Calculated properties

Ni2Cu2Al (space group I4/mmm, tetragonal) ((001) in-plane biaxial strain of -2%) was studied in r2SCAN meta-GGA (remark: without LO-TO splitting), where its highest zone-center phonon frequency equals 348 cm-1.

Within DFT (PBEsol), ScTl2InCl6 (space group R3, rhombohedral) is found to have a volume of 30.5 Å³/atom.

Ta2Si (space group I4/mcm, tetragonal) ((110) in-plane biaxial strain of -2.4%) was studied in r2SCAN meta-GGA (remark: without LO-TO splitting), where its highest zone-center phonon frequency equals 482 cm-1.

GdSbO4 (space group P2/c, monoclinic) was studied in r2SCAN meta-GGA, where its formation energy equals -2.54 eV/atom.

Within r2SCAN+D3(BJ), HfMo2O8 (space group P-3m1, trigonal) is found to have a volume of 15.8 Å³/atom.

MgCuAl (space group P-62m, hexagonal) was studied in r2SCAN meta-GGA, where its resistivity from phonons at 300 K (in the basal plane) equals 11.22 μΩ cm, its resistivity from phonons at 300 K (along c) equals 7.226 μΩ cm, its electron-phonon coupling constant λ equals 0.353 and its electrons' mean free path at 300 K equals 12.92 nm.

NbZr2TiN4 (space group Pmm2) was studied in DFT (PBEsol), where its formation energy equals -1.72 eV/atom.

MgAu2GeO4 (space group I-4, tetragonal) was studied in TASK, where its density of states within about 0.2 eV of the Fermi level equals 0.314 states/eV per atom.

Within SCAN, RuCuAl6 (space group Fm-3m, cubic) (remark: doubtful) is found to have a density of states within about 0.2 eV of the Fermi level of 0.373 states/eV per atom.

CsRb3H4Se4 (space group P1, triclinic) was studied in r2SCAN meta-GGA, where its mean electronic relative permittivity equals 2.855 and its long-wavelength refractive index (mean over directions) equals 1.690.

KGeF3 (space group P2_1/m, monoclinic) was studied in DFT (PBEsol), where its static dielectric constant equals 6.4.

Within DFT (PBEsol), In2SnO5 (space group Cmcm, orthorhombic) is found to have a mean electron effective mass of 0.20 m_e.

TiRhNi2 (space group I4/mmm, tetragonal) was studied in DFT (PBEsol), where its elastic constant C12 equals 194.1 GPa, its elastic constant C13 equals 176.9 GPa, its elastic constant C33 equals 300.1 GPa, its elastic constant C44 equals 137.9 GPa, its largest spin moment on one atom equals 0.307 μB and its Poisson's ratio (Hill average) equals 0.308.

YScSn (space group P4/nmm, tetragonal) was studied in HSEsol, where its bulk modulus equals 73 GPa.

V6AlSb (space group Pm-3) was studied in DFT (PBEsol), where its formation energy equals -0.19 eV/atom.

InAl2BN4 (space group P-42m, tetragonal) ((001) in-plane biaxial strain of +3%) was studied in DFT (PBEsol), where its volume equals 10.5 Å³/atom.